[r²SCAN] Cr3 P4 Pd1 [Pm]: mean Bader charge (Cr) = 0.99 e, mean Bader charge (Pd) = -0.05 e, mean Bader charge (P) = -0.73 e
[r2SCAN+rVV10] C6H12F6N2OSi [P2_1]: mean Bader charge (N) = -1.19 e, mean Bader charge (H) = 0.41 e, mean Bader charge (Si) = 3.41 e, mean Bader charge (C) = 0.09 e, mean Bader charge (O) = -1.25 e, mean Bader charge (F) = -0.86 e
[r²SCAN] La1 Pt1 Zn1 [P-6m2]: mean Bader charge (La) = 1.57 e, mean Bader charge (Pt) = -1.49 e, mean Bader charge (Zn) = -0.09 e
[r²SCAN] Ca2 Ge3 Pd4 Si1 [P-4m2]: mean Bader charge (Ca) = 1.44 e, mean Bader charge (Pd) = -0.79 e, mean Bader charge (Ge) = 0.01 e, mean Bader charge (Si) = 0.28 e
[r2SCAN+rVV10] C6H9N5O4 [P-1]: mean Bader charge (C) = 1.36 e, mean Bader charge (H) = 0.39 e, mean Bader charge (O) = -1.25 e, mean Bader charge (N) = -1.33 e
[r²SCAN] C6 Nb1 Zr5 [C2/m]: mean Bader charge (Zr) = 1.99 e, mean Bader charge (Nb) = 1.90 e, mean Bader charge (C) = -1.98 e
[r²SCAN] LiSc2Ir [Fm-3m]: mean Bader charge (Li) = 0.81 e, mean Bader charge (Sc) = 1.41 e, mean Bader charge (Ir) = -3.64 e
[r2SCAN+rVV10] Ag1 Br6 K1 Sn1 [P-31c]: mean Bader charge (K) = 0.85 e, mean Bader charge (Ag) = 0.55 e, mean Bader charge (Sn) = 1.81 e, mean Bader charge (Br) = -0.53 e